Ca2Sc3InO8 (space group Cm); PBEsol; formation energy per atom -3.11 eV atom⁻¹
ordered Zr₀.₅Ti₀.₅Si₂ (space group #2); OFR2 (remark: doubtful: it includes the strain energy of another functional's geometry); formation energy per atom -0.56 eV atom⁻¹
YTaAl (space group P4/nmm); r2SCAN+SOC (remark: doubtful: it includes the strain energy of another functional's geometry); formation energy per atom -0.25 eV atom⁻¹
Al₂GaIn₃As₅P (space group #8); SCAN+rVV10 (remark: doubtful: it includes the strain energy of another functional's geometry); formation energy per atom -0.40 eV atom⁻¹
NbPdSi (space group Pnma); PBEsol; formation energy per atom -0.76 eV atom⁻¹
ordered In₀.₅Ga₀.₁Al₀.₄P₀.₆Sb₀.₄ (space group #8); SG4; formation energy per atom -0.10 eV atom⁻¹
SnInAg₈Au₂ (space group #2); PBEsol; formation energy per atom -0.07 eV atom⁻¹
Pd4Au3Sn (space group I4/mmm); HSE06 (remark: doubtful: it includes the strain energy of another functional's geometry); formation energy per atom -0.38 eV atom⁻¹
L21 Ni₂MgSb; HSE06 (remark: doubtful: it includes the strain energy of another functional's geometry); formation energy per atom -0.35 eV atom⁻¹
IrZrP (space group #62); HSE06 (remark: doubtful: it includes the strain energy of another functional's geometry); formation energy per atom -1.38 eV atom⁻¹
Ga₃ZnSc₃Ge₂ (space group #189); r2SCAN; formation energy per atom -0.59 eV atom⁻¹
AgSr₈ (space group #139); MACE-MPA-0 (machine-learned potential); formation energy per atom 0.01 eV atom⁻¹